First-principles data

RuO4 adsorbed on a full inhibitor layer of trimethoxy(phenyl)silane (bound by SiPh(OMe)3 + H* → SiC8H11O2* + CH4O; 2.1 per nm²) on amorphous SiO₂ with 4.1×10¹⁴ OH/cm² (1.45 nm² cell) was studied in optB88-vdW//r²SCAN+rVV10 (remark: not checked against measurements; one patch of a glass that a learned potential made; the slab has a lower form), where its non-dissociative adsorption energy (negative if bound) equals -0.59 eV.